First-principles data

HfCl3 bound to the Si-terminated (210) face of HfSi (unit cell with b < c < a) was studied in rev-vdW-DF2 (remark: this method missed its lab check on binding energies), where its ΔG of adsorption at 200 °C and a pressure of 10 Pa, harmonic adsorbate model equals -2.45 eV, its ΔG of adsorption at 300 °C and a pressure of 10 Pa, harmonic adsorbate model equals -2.17 eV and its ΔG of adsorption at 400 °C and a pressure of 10 Pa, harmonic adsorbate model equals -1.90 eV.
Within r2SCAN+rVV10//rev-vdW-DF2, cyclo[CH2CH2CH2CH2CH2] adsorbed on Ni(111) (remark: the same calculation in rev-vdW-DF2 missed its lab check on binding energies) is found to have a ΔG of adsorption at 200 °C and a pressure of 10 Pa, harmonic adsorbate model of 0.48 eV, a ΔG of adsorption at 300 °C and a pressure of 10 Pa, harmonic adsorbate model of 0.72 eV and a ΔG of adsorption at 400 °C and a pressure of 10 Pa, harmonic adsorbate model of 0.94 eV.
Within optB88-vdW//rev-vdW-DF2, Ti(N(CH3)2)3Cp adsorbed on Si-terminated C54-TiSi2(111) (remark: the same calculation in rev-vdW-DF2 missed its lab check on binding energies) is found to have a ΔG of adsorption at 200 °C and a pressure of 10 Pa, harmonic adsorbate model of 0.29 eV, a ΔG of adsorption at 300 °C and a pressure of 10 Pa, harmonic adsorbate model of 0.61 eV and a ΔG of adsorption at 400 °C and a pressure of 10 Pa, harmonic adsorbate model of 0.94 eV.
CH2CHCHO/Ru(0001) was studied in r2SCAN+rVV10//rev-vdW-DF2 (remark: the same calculation in rev-vdW-DF2 missed its lab check on binding energies), where its ΔG of adsorption at 200 °C and a pressure of 10 Pa, harmonic adsorbate model equals -1.50 eV, its ΔG of adsorption at 300 °C and a pressure of 10 Pa, harmonic adsorbate model equals -1.22 eV and its ΔG of adsorption at 400 °C and a pressure of 10 Pa, harmonic adsorbate model equals -0.94 eV.
CHCF adsorbed on Ir(111) was studied in r2SCAN+rVV10//rev-vdW-DF2 (remark: the same calculation in rev-vdW-DF2 missed its lab check on binding energies), where its ΔG of adsorption at 200 °C and a pressure of 10 Pa, harmonic adsorbate model equals -2.80 eV, its ΔG of adsorption at 300 °C and a pressure of 10 Pa, harmonic adsorbate model equals -2.54 eV and its ΔG of adsorption at 400 °C and a pressure of 10 Pa, harmonic adsorbate model equals -2.27 eV.
Within RPBE//rev-vdW-DF2, AlH3(N(CH3)3) adsorption on Al/Ir-terminated IrAl(110) (remark: the same calculation in rev-vdW-DF2 missed its lab check on binding energies) is found to have a ΔG of adsorption at 200 °C and a pressure of 10 Pa, harmonic adsorbate model of -1.44 eV, a ΔG of adsorption at 300 °C and a pressure of 10 Pa, harmonic adsorbate model of -1.18 eV and a ΔG of adsorption at 400 °C and a pressure of 10 Pa, harmonic adsorbate model of -0.93 eV.
Within rev-vdW-DF2, CH3CCH adsorbed on Mo(321) (remark: this method missed its lab check on binding energies) is found to have a ΔG of adsorption at 200 °C and a pressure of 10 Pa, harmonic adsorbate model of -2.44 eV, a ΔG of adsorption at 300 °C and a pressure of 10 Pa, harmonic adsorbate model of -2.17 eV and a ΔG of adsorption at 400 °C and a pressure of 10 Pa, harmonic adsorbate model of -1.90 eV.
SiHCl3 adsorbate on the silicon-terminated (112) face of tetragonal-phase WSi2 was studied in r2SCAN+rVV10//rev-vdW-DF2 (remark: the same calculation in rev-vdW-DF2 missed its lab check on binding energies), where its ΔG of adsorption at 200 °C and a pressure of 10 Pa, harmonic adsorbate model equals 0.78 eV, its ΔG of adsorption at 300 °C and a pressure of 10 Pa, harmonic adsorbate model equals 1.01 eV and its ΔG of adsorption at 400 °C and a pressure of 10 Pa, harmonic adsorbate model equals 1.24 eV.
Within rev-vdW-DF2, NO adsorbed on Si-terminated tetragonal MoSi2(112) (remark: this method missed its lab check on binding energies; the surface itself rearranges) is found to have a ΔG of adsorption at 200 °C and a pressure of 10 Pa, harmonic adsorbate model of -1.25 eV, a ΔG of adsorption at 300 °C and a pressure of 10 Pa, harmonic adsorbate model of -0.99 eV and a ΔG of adsorption at 400 °C and a pressure of 10 Pa, harmonic adsorbate model of -0.73 eV.
CH3C(CH2)OH adsorbed on the Ni/Si termination of NiSi(111) was studied in optB88-vdW//rev-vdW-DF2 (remark: the same calculation in rev-vdW-DF2 missed its lab check on binding energies), where its ΔG of adsorption at 200 °C and a pressure of 10 Pa, harmonic adsorbate model equals -0.33 eV, its ΔG of adsorption at 300 °C and a pressure of 10 Pa, harmonic adsorbate model equals -0.04 eV and its ΔG of adsorption at 400 °C and a pressure of 10 Pa, harmonic adsorbate model equals 0.25 eV.
Within RPBE//rev-vdW-DF2, Al(EtCp) adsorbed on Al/Ni-terminated NiAl(110) (remark: the same calculation in rev-vdW-DF2 missed its lab check on binding energies) is found to have a ΔG of adsorption at 200 °C and a pressure of 10 Pa, harmonic adsorbate model of -0.26 eV, a ΔG of adsorption at 300 °C and a pressure of 10 Pa, harmonic adsorbate model of 0.01 eV and a ΔG of adsorption at 400 °C and a pressure of 10 Pa, harmonic adsorbate model of 0.29 eV.
Within r2SCAN+rVV10//rev-vdW-DF2, CH3CH(CH3)CH3 adsorbed on Hf/N-terminated HfN(100) (remark: the same calculation in rev-vdW-DF2 missed its lab check on binding energies; the program warned about an electronic state) is found to have a ΔG of adsorption at 200 °C and a pressure of 10 Pa, harmonic adsorbate model of 0.55 eV, a ΔG of adsorption at 300 °C and a pressure of 10 Pa, harmonic adsorbate model of 0.78 eV and a ΔG of adsorption at 400 °C and a pressure of 10 Pa, harmonic adsorbate model of 1.00 eV.
Within optB88-vdW//rev-vdW-DF2, NO/Rh(211) (remark: the same calculation in rev-vdW-DF2 missed its lab check on binding energies) is found to have a ΔG of adsorption at 200 °C and a pressure of 10 Pa, harmonic adsorbate model of -1.63 eV, a ΔG of adsorption at 300 °C and a pressure of 10 Pa, harmonic adsorbate model of -1.39 eV and a ΔG of adsorption at 400 °C and a pressure of 10 Pa, harmonic adsorbate model of -1.15 eV.
AlH3(N(CH3)3) on the Al-terminated Al3Ti(110) surface was studied in optB88-vdW//rev-vdW-DF2 (remark: the same calculation in rev-vdW-DF2 missed its lab check on binding energies), where its ΔG of adsorption at 200 °C and a pressure of 10 Pa, harmonic adsorbate model equals -0.04 eV, its ΔG of adsorption at 300 °C and a pressure of 10 Pa, harmonic adsorbate model equals 0.23 eV and its ΔG of adsorption at 400 °C and a pressure of 10 Pa, harmonic adsorbate model equals 0.51 eV.
HN(CH3)2 adsorbed on the Al-terminated θ-CuAl2(001) surface was studied in rev-vdW-DF2 (remark: this method missed its lab check on binding energies), where its ΔG of adsorption at 200 °C and a pressure of 10 Pa, harmonic adsorbate model equals 0.08 eV, its ΔG of adsorption at 300 °C and a pressure of 10 Pa, harmonic adsorbate model equals 0.33 eV and its ΔG of adsorption at 400 °C and a pressure of 10 Pa, harmonic adsorbate model equals 0.58 eV.
Within r2SCAN+rVV10//rev-vdW-DF2, atomic Cl adsorbed on Si-terminated MnP-type RhSi(011) (axes b < a < c) (remark: the same calculation in rev-vdW-DF2 missed its lab check on binding energies) is found to have a ΔG of adsorption at 200 °C and a pressure of 10 Pa, harmonic adsorbate model of -2.75 eV, a ΔG of adsorption at 300 °C and a pressure of 10 Pa, harmonic adsorbate model of -2.55 eV and a ΔG of adsorption at 400 °C and a pressure of 10 Pa, harmonic adsorbate model of -2.35 eV.
HCN on Al-terminated γ-TiAl(110) was studied in r2SCAN+rVV10//rev-vdW-DF2 (remark: the same calculation in rev-vdW-DF2 missed its lab check on binding energies; the slab's lower magnetic state isn't used), where its ΔG of adsorption at 200 °C and a pressure of 10 Pa, harmonic adsorbate model equals -1.38 eV, its ΔG of adsorption at 300 °C and a pressure of 10 Pa, harmonic adsorbate model equals -1.12 eV and its ΔG of adsorption at 400 °C and a pressure of 10 Pa, harmonic adsorbate model equals -0.86 eV.
NbBr3 adsorbate on NbSi2(10-12), Si-terminated was studied in r2SCAN+rVV10//rev-vdW-DF2 (remark: the same calculation in rev-vdW-DF2 missed its lab check on binding energies; the surface itself rearranges), where its ΔG of adsorption at 200 °C and a pressure of 10 Pa, harmonic adsorbate model equals -3.12 eV, its ΔG of adsorption at 300 °C and a pressure of 10 Pa, harmonic adsorbate model equals -2.81 eV and its ΔG of adsorption at 400 °C and a pressure of 10 Pa, harmonic adsorbate model equals -2.51 eV.
Within optB88-vdW//rev-vdW-DF2, surface-bound SiCl2I2 on IrSi (011) in the b < a < c axis setting, Si-terminated (remark: the same calculation in rev-vdW-DF2 missed its lab check on binding energies) is found to have a ΔG of adsorption at 200 °C and a pressure of 10 Pa, harmonic adsorbate model of 0.44 eV, a ΔG of adsorption at 300 °C and a pressure of 10 Pa, harmonic adsorbate model of 0.69 eV and a ΔG of adsorption at 400 °C and a pressure of 10 Pa, harmonic adsorbate model of 0.95 eV.
Within rev-vdW-DF2, C6H6 adsorbed on the N/Ti termination of TiN(100) (remark: this method missed its lab check on binding energies) is found to have a ΔG of adsorption at 200 °C and a pressure of 10 Pa, harmonic adsorbate model of 0.48 eV, a ΔG of adsorption at 300 °C and a pressure of 10 Pa, harmonic adsorbate model of 0.71 eV and a ΔG of adsorption at 400 °C and a pressure of 10 Pa, harmonic adsorbate model of 0.92 eV.
Within RPBE//rev-vdW-DF2, TaBr3 adsorbed on Al-terminated Al3Ta(110) (remark: the same calculation in rev-vdW-DF2 missed its lab check on binding energies) is found to have a ΔG of adsorption at 200 °C and a pressure of 10 Pa, harmonic adsorbate model of -1.44 eV, a ΔG of adsorption at 300 °C and a pressure of 10 Pa, harmonic adsorbate model of -1.15 eV and a ΔG of adsorption at 400 °C and a pressure of 10 Pa, harmonic adsorbate model of -0.86 eV.
cyclo-CH2CH2CH2CHCH/Ti5Si3(0001) (Si/Ti termination) was studied in rev-vdW-DF2 (remark: this method missed its lab check on binding energies; the program warned about an electronic state), where its ΔG of adsorption at 200 °C and a pressure of 10 Pa, harmonic adsorbate model equals -0.67 eV, its ΔG of adsorption at 300 °C and a pressure of 10 Pa, harmonic adsorbate model equals -0.39 eV and its ΔG of adsorption at 400 °C and a pressure of 10 Pa, harmonic adsorbate model equals -0.11 eV.
CH2CCH2/Co(0001) was studied in optB88-vdW//rev-vdW-DF2 (remark: the same calculation in rev-vdW-DF2 missed its lab check on binding energies; the program warned about an electronic state), where its ΔG of adsorption at 200 °C and a pressure of 10 Pa, harmonic adsorbate model equals -0.40 eV, its ΔG of adsorption at 300 °C and a pressure of 10 Pa, harmonic adsorbate model equals -0.14 eV and its ΔG of adsorption at 400 °C and a pressure of 10 Pa, harmonic adsorbate model equals 0.12 eV.
Within optB88-vdW//rev-vdW-DF2, surface-bound PtF3 on PtSi (011) in the b < a < c axis setting, Si-terminated (remark: the same calculation in rev-vdW-DF2 missed its lab check on binding energies; some starts fell apart, so it may be short-lived) is found to have a ΔG of adsorption at 200 °C and a pressure of 10 Pa, harmonic adsorbate model of -3.92 eV, a ΔG of adsorption at 300 °C and a pressure of 10 Pa, harmonic adsorbate model of -3.64 eV and a ΔG of adsorption at 400 °C and a pressure of 10 Pa, harmonic adsorbate model of -3.37 eV.
CoH(PF3)4 adsorbate on CoSi2(111), Si-terminated was studied in optB88-vdW//rev-vdW-DF2 (remark: the same calculation in rev-vdW-DF2 missed its lab check on binding energies), where its ΔG of adsorption at 200 °C and a pressure of 10 Pa, harmonic adsorbate model equals 0.63 eV, its ΔG of adsorption at 300 °C and a pressure of 10 Pa, harmonic adsorbate model equals 0.90 eV and its ΔG of adsorption at 400 °C and a pressure of 10 Pa, harmonic adsorbate model equals 1.17 eV.
Within r2SCAN+rVV10//rev-vdW-DF2, NH3 adsorbate on Mo5Si3(110), Si-terminated (remark: the same calculation in rev-vdW-DF2 missed its lab check on binding energies) is found to have a ΔG of adsorption at 200 °C and a pressure of 10 Pa, harmonic adsorbate model of 0.14 eV, a ΔG of adsorption at 300 °C and a pressure of 10 Pa, harmonic adsorbate model of 0.36 eV and a ΔG of adsorption at 400 °C and a pressure of 10 Pa, harmonic adsorbate model of 0.58 eV.
Within r2SCAN+rVV10//rev-vdW-DF2, CH3CHCH2 adsorbed on the Al/Rh termination of RhAl(110) (remark: the same calculation in rev-vdW-DF2 missed its lab check on binding energies) is found to have a ΔG of adsorption at 200 °C and a pressure of 10 Pa, harmonic adsorbate model of 0.10 eV, a ΔG of adsorption at 300 °C and a pressure of 10 Pa, harmonic adsorbate model of 0.35 eV and a ΔG of adsorption at 400 °C and a pressure of 10 Pa, harmonic adsorbate model of 0.61 eV.
Si3H8 adsorbed on Si-terminated ZrSi2(021) (axes c < a < b) was studied in rev-vdW-DF2 (remark: this method missed its lab check on binding energies; a pose with a barely broken bond is lower; some starts fell apart, so it may be short-lived), where its ΔG of adsorption at 200 °C and a pressure of 10 Pa, harmonic adsorbate model equals 0.55 eV, its ΔG of adsorption at 300 °C and a pressure of 10 Pa, harmonic adsorbate model equals 0.82 eV and its ΔG of adsorption at 400 °C and a pressure of 10 Pa, harmonic adsorbate model equals 1.10 eV.
AlI3 adsorbed on Al/Sc-terminated Al3Sc(111) was studied in optB88-vdW//rev-vdW-DF2 (remark: the same calculation in rev-vdW-DF2 missed its lab check on binding energies), where its ΔG of adsorption at 200 °C and a pressure of 10 Pa, harmonic adsorbate model equals -1.24 eV, its ΔG of adsorption at 300 °C and a pressure of 10 Pa, harmonic adsorbate model equals -0.98 eV and its ΔG of adsorption at 400 °C and a pressure of 10 Pa, harmonic adsorbate model equals -0.72 eV.
AlI3 adsorbed on the Al/Co termination of CoAl(110) was studied in RPBE//rev-vdW-DF2 (remark: the same calculation in rev-vdW-DF2 missed its lab check on binding energies; an adsorbate has partly split), where its ΔG of adsorption at 200 °C and a pressure of 10 Pa, harmonic adsorbate model equals -0.71 eV, its ΔG of adsorption at 300 °C and a pressure of 10 Pa, harmonic adsorbate model equals -0.43 eV and its ΔG of adsorption at 400 °C and a pressure of 10 Pa, harmonic adsorbate model equals -0.16 eV.
NH3 adsorbed on Al-terminated RuAl(100) was studied in r2SCAN+rVV10//rev-vdW-DF2 (remark: the same calculation in rev-vdW-DF2 missed its lab check on binding energies), where its ΔG of adsorption at 200 °C and a pressure of 10 Pa, harmonic adsorbate model equals 0.12 eV, its ΔG of adsorption at 300 °C and a pressure of 10 Pa, harmonic adsorbate model equals 0.33 eV and its ΔG of adsorption at 400 °C and a pressure of 10 Pa, harmonic adsorbate model equals 0.54 eV.
SiH3CH3 adsorbed on the Co/Si termination of CoSi(100) was studied in optB88-vdW//rev-vdW-DF2 (remark: the same calculation in rev-vdW-DF2 missed its lab check on binding energies), where its ΔG of adsorption at 200 °C and a pressure of 10 Pa, harmonic adsorbate model equals 0.09 eV, its ΔG of adsorption at 300 °C and a pressure of 10 Pa, harmonic adsorbate model equals 0.33 eV and its ΔG of adsorption at 400 °C and a pressure of 10 Pa, harmonic adsorbate model equals 0.58 eV.